Simulation summary

- Cs4SrI6 [R-3c]: r2SCAN+rVV10 root mean square atomic displacement (Cs, ∥ c, 298 K) 0.183 Å, Cs RMS displacement ⊥ c at 298 K 0.199 Å, root mean square atomic displacement (Sr, ∥ c, 298 K) 0.144 Å, Sr RMS displacement ⊥ c at 298 K 0.152 Å, root mean square atomic displacement (I, ∥ c, 298 K) 0.178 Å, I RMS displacement ⊥ c at 298 K 0.181 Å
- LiHF2 (lithium bifluoride) [R-3m]: DFT (r2SCAN) shortest H–F distance 1.13 Å, shortest Li–F distance 2.01 Å
- C4H7N8NaO3 [P-1], p-type carriers: HSE06 + SOC (remark: The holes are so heavy that they may hop rather than move in bands, which the calculation assumes) thermopower at 900 K for a doping level of 1e+18 cm⁻³ 754 μV K⁻¹, thermopower at 900 K for a doping level of 1e+19 cm⁻³ 555 μV K⁻¹, thermopower at 900 K for a doping level of 1e+20 cm⁻³ 356 μV K⁻¹, thermopower at 900 K for a doping level of 1e+21 cm⁻³ 149 μV K⁻¹
- Zn2GeAs4 [Pnma], T = 600 K: DFT (r2SCAN) κ_lat 2.4 W/m·K, isotopically pure lattice thermal conductivity 2.4 W/m·K, lattice thermal conductivity at a grain size of 100 nm 1.6 W/m·K, lattice thermal diffusivity 1.3 mm²/s, ρc_v 1.88 MJ/(m³ K), heat-capacity-weighted anharmonic phonon linewidth as a percentage of frequency 3.4
- ordered Rb1.5Na0.5ThS3 [C2/m], T = 300 K: r2SCAN+rVV10 size of cubic forces relative to harmonic forces in per cent for classical thermal motion 21, percentage share of four-phonon interactions in the scattering of heat-conducting phonons 9, coherence contribution to lattice thermal conductivity in percent 7
- Ta2Rh2GaSb [I-42d], electrons in the conduction band: r2SCAN + SOC (remark: The undoped crystal's own electrons and holes change the coefficient by 10 μV/K or more up to 10¹⁸ per cm³ at 900 K, and the second set's often at heavier doping and lower temperature too. Those values hang on the gap, and on giving electrons and holes the same relaxation time. HSE06 gives these bands a gap of 1.27 eV) thermopower at 300 K for a doping level of 1e+18 cm⁻³ -428 μV K⁻¹, thermopower at 300 K for a doping level of 1e+19 cm⁻³ -245 μV K⁻¹, thermopower at 300 K for a doping level of 1e+20 cm⁻³ -103 μV K⁻¹, thermopower at 300 K for a doping level of 1e+21 cm⁻³ -22 μV K⁻¹
- La3V2N6 [I4/mmm]: DFT (r2SCAN) root mean square atomic displacement (La, ∥ c, 298 K) 0.063 Å, La RMS displacement ⊥ c at 298 K 0.066 Å, root mean square atomic displacement (V, ∥ c, 298 K) 0.057 Å, V RMS displacement ⊥ c at 298 K 0.063 Å, root mean square atomic displacement (N, ∥ c, 298 K) 0.077 Å, N RMS displacement ⊥ c at 298 K 0.077 Å
- Y3GeO7 [C222_1]: DFT (r2SCAN) (remark: without LO-TO splitting) highest optical phonon frequency at Γ 720 cm^-1
- B33 HfNi [Cmcm]: DFT (r2SCAN) resistivity temperature coefficient α at 300 K 0.35 % per K, ρ(77 K) 4.9 μΩ-cm, lowest 8 nm nanowire resistivity among the three axes at 300 K 31 μΩ-cm, 300 K current-weighted mean free path of conduction electrons 6.5 nm, Drude relaxation time at 300 K 12 fs, electronic thermal conductivity from the Wiedemann–Franz law at 300 K 28 W/m·K
- GeSiSe3 [C2/m]: r2SCAN and r2SCAN+rVV10 high-frequency dielectric constant ε_∞ 7.35, vibrational part of the static dielectric constant 2.88, real part of the refractive index 2.71, birefringence magnitude 0.343, R (below E_g) 0.213, electronic polarizability volume 20.4 Å³ per formula unit
- ordered Rb0.5Li0.5CeS2 [Cmcm], T = 600 K: r2SCAN+rVV10 size of cubic forces relative to harmonic forces in per cent for classical thermal motion 27, percentage share of four-phonon interactions in the scattering of heat-conducting phonons 18, coherence contribution to lattice thermal conductivity in percent 13
- K3HoSi2O7 [P6_3/mcm]: DFT (r2SCAN) per-axis rms displacement of K atoms from equilibrium at 0 K 0.061 Å, per-axis rms displacement of Ho atoms from equilibrium at 0 K 0.030 Å, per-axis rms displacement of Si atoms from equilibrium at 0 K 0.041 Å, per-axis rms displacement of O atoms from equilibrium at 0 K 0.062 Å